DFT results

r2SCAN+D3(BJ) predicts that an atomically thin sheet of NbWS3Se (Cm) (1 layer) has a cleavage energy E_cl of 0.4 J m⁻².

optB86b-vdW gives an atomically thin sheet of SnO (Pmn21) (2 layers) (remark: doubtful: it includes the strain energy of another functional's geometry) a cleavage energy E_cl of 0.4 J m⁻².